monoclinic Zr4BN2(31-1) (space group C2/m), slab: large by the study of adsorption in BEEF-vdW (on RPBE's structures) → standard deviation σ_BEEF of the binding energy of adsorbed CO 0.40 eV
trigonal Zr2TaC2 (zirconium tantalum carbide) (space group P3m1), (0001)-oriented surface, slab: large by the study of adsorption in BEEF-vdW (on RPBE's structures) → standard deviation σ_BEEF of the binding energy of adsorbed CO 0.26 eV
orthorhombic NaNb2O4 (sodium niobium oxide) (space group Pbcm), (010)-oriented surface by the study of adsorption in BEEF-vdW (on RPBE's structures) → standard deviation σ_BEEF of the binding energy of adsorbed CO 0.21 eV